Q: What does r²SCAN give for Na11Li5Ba14N6 [F-43m]?
A: The states at the Fermi level per eV per atom of its element (Ba 5d) is 0.42 and the states at the Fermi level per eV per atom of its element (N 2p) is 0.11.

Q: What does r²SCAN give for LaCo2AsN [Cmcm]?
A: The states at the Fermi level per eV per atom of its element (La 5d) is 0.18, the states at the Fermi level per eV per atom of its element (La 4f) is 0.080, the states at the Fermi level per eV per atom of its element (Co 3d) is 0.96, the states at the Fermi level per eV per atom of its element (As 4s) is 0.016, the states at the Fermi level per eV per atom of its element (As 4p) is 0.18 and the states at the Fermi level per eV per atom of its element (N 2p) is 0.19.

Task: estimate the r²SCAN result for rhombohedral Pt2RhGe4 [R-3m].
Answer: states at the Fermi level per eV per atom of its element (Rh 4d) 0.45, states at the Fermi level per eV per atom of its element (Pt 5d) 0.23, states at the Fermi level per eV per atom of its element (Ge 4s) 0.069 and states at the Fermi level per eV per atom of its element (Ge 4p) 0.26

Task: estimate the r²SCAN result for monoclinic Au2Ca6P [P21/c].
Answer: states at the Fermi level per eV per atom of its element (Ca 3d) 0.33, states at the Fermi level per eV per atom of its element (Au 5d) 0.020 and states at the Fermi level per eV per atom of its element (P 3p) 0.16

Q: What does r²SCAN give for Y3AgN [Imma]?
A: The states at the Fermi level per eV per atom of its element (Y 4d) is 1.02, the states at the Fermi level per eV per atom of its element (Ag 4d) is 0.062 and the states at the Fermi level per eV per atom of its element (N 2p) is 0.049.

Task: estimate the r²SCAN result for VGaAsO [P4/nmm].
Answer: states at the Fermi level per eV per atom of its element (V 3d) 0.56, states at the Fermi level per eV per atom of its element (Ga 4s) 0.10, states at the Fermi level per eV per atom of its element (Ga 4p) 0.098, states at the Fermi level per eV per atom of its element (As 4s) 0.033, states at the Fermi level per eV per atom of its element (As 4p) 0.044 and states at the Fermi level per eV per atom of its element (O 2p) 0.061

Q: What does r2SCAN+rVV10 give for tetragonal Zn3AgBa2Sb4 [P-4m2]?
A: The states at the Fermi level per eV per atom of its element (Ba 5d) is 0.16, the states at the Fermi level per eV per atom of its element (Ag 4d) is 0.015, the states at the Fermi level per eV per atom of its element (Zn 3d) is 0.007, the states at the Fermi level per eV per atom of its element (Sb 5s) is 0.021 and the states at the Fermi level per eV per atom of its element (Sb 5p) is 0.30.

Task: estimate the r²SCAN result for orthorhombic SnPt2Mg6 [Immm].
Answer: states at the Fermi level per eV per atom of its element (Pt 5d) 0.16, states at the Fermi level per eV per atom of its element (Sn 5s) 0.058 and states at the Fermi level per eV per atom of its element (Sn 5p) 0.54

Q: What does r²SCAN give for tetragonal SnGa3Cu4Y2 [P-4m2]?
A: The states at the Fermi level per eV per atom of its element (Y 4d) is 0.79, the states at the Fermi level per eV per atom of its element (Cu 3d) is 0.12, the states at the Fermi level per eV per atom of its element (Ga 4s) is 0.049, the states at the Fermi level per eV per atom of its element (Ga 4p) is 0.42, the states at the Fermi level per eV per atom of its element (Sn 5s) is 0.049 and the states at the Fermi level per eV per atom of its element (Sn 5p) is 0.24.

Task: estimate the r²SCAN result for tetragonal Fe2MnTaC [P4/mmm].
Answer: states at the Fermi level per eV per atom of its element (Ta 5d) 0.30, states at the Fermi level per eV per atom of its element (Mn 3d) 0.74, states at the Fermi level per eV per atom of its element (Fe 3d) 0.40 and states at the Fermi level per eV per atom of its element (C 2p) 0.050

Q: What does r²SCAN give for hexagonal SnAgCe [P63mc]?
A: The states at the Fermi level per eV per atom of its element (Ce 5d) is 0.055, the states at the Fermi level per eV per atom of its element (Ce 4f) is 0.025, the states at the Fermi level per eV per atom of its element (Ag 4d) is 0.006, the states at the Fermi level per eV per atom of its element (Sn 5s) is 0.00 and the states at the Fermi level per eV per atom of its element (Sn 5p) is 0.024.

Task: estimate the r²SCAN result for tetragonal Fe2TaHf [P4/mmm].
Answer: states at the Fermi level per eV per atom of its element (Hf 5d) 0.44, states at the Fermi level per eV per atom of its element (Ta 5d) 0.59 and states at the Fermi level per eV per atom of its element (Fe 3d) 0.47